{"compound": "wurtzite GaN", "space_group": "P63mc", "system": "Cl on N's site, charge +2", "method": "r²SCAN", "mean Bader charge on 4 Ga atoms at 2.4 Å from the defect centre [e]": 1.58, "mean Bader charge on 9 N atoms at 3.2 Å from the defect centre [e]": -1.60, "mean Bader charge on 3 N atoms at 3.3 Å from the defect centre [e]": -1.60}